Compound, Symmetry, Case, Theory, Remark, Theoretical energy band gap [eV]
Co1 Cu12 Pt1, "R3̄, No. 148", -, HSE, not the ground state, 0.00
CaNiSi2, P63/mmc, "(11-20) surface, 9.6 Å film", r2SCAN+rVV10, -, 0.00
Cu2 Hf1 Se3, "P2₁/m, No. 11", "2D form, 2-layer", HISS+SOC, -, 1.43
Ca1 Cu1 Ga1 La1 (110), "F4̄3m, No. 216", 10.2 Å thin film, HSE, -, 0.00
Au1 Cr1 Pd2, "P4/mmm, No. 123", -, HISS, -, 0.00
NiCuAl, Cmcm, "(010) surface, 11.7 Å film", EV93, -, 0.00
C2 Ti1 V2, "Immm, No. 71", -, HISS, -, 0.00
Sr4CaS5, I4/mmm, "(100) surface, 6.3 Å film", HISS, -, 2.52